Ag-Cd compound Ag₃Cd₂ in P3̄m1 by r2SCAN -> volume 18.7 Å³ per atom